One impact of a neutral 5 eV O atom on rearranged form of amorphous SiO2 with F (incident along the normal, on a line that passes 0.56 Å from F 1.4 Å below the top and 0.92 Å from Si 2.3 Å below the top, slab at 0 K, at the moment of the greatest force on the projectile) was studied in r2SCAN molecular dynamics (remark: one trajectory, not a mean; a learned potential made the glass), where its force on the projectile equals 13.0 eV/Å, its distance from the projectile to the nearest F atom equals 1.24 Å and its depth of the projectile (below the host's highest atom, negative above it) equals 1.50 Å.